DFT results

crystal	space group	case	theory	remark	formation enthalpy [eV]
Ca-Ni-Zn compound Ca$_2$Ni$_2$Zn	Immm	neutral $\mathrm{V_{Ni}}$ defect, 40 atoms per supercell, pure elements as reference	r²SCAN+rVV10	-	0.76
Mg-Zn-Bi compound MgZnBi	-	neutral $\mathrm{V_{Zn}}$ defect in a sheet, 24 atoms per supercell, pure elements as reference	MACE-MPA-0+D3(BJ) (machine-learned potential)	-	-0.22
TaMo$_3$S$_7$Te	P3m1	neutral $\mathrm{Ta_{i}}$ defect, 36 atoms per supercell, pure elements as reference	optB88-vdW	doubtful: it includes the strain energy of another functional's geometry	1.97
Ag-Zn-Sn compound Ag$_6$Zn$_6$Sn	C2/m	neutral $\mathrm{V_{Zn}}$ defect (site 2 of 3), 26 atoms per supercell, pure elements as reference	optB88-vdW	doubtful: it includes the strain energy of another functional's geometry	0.21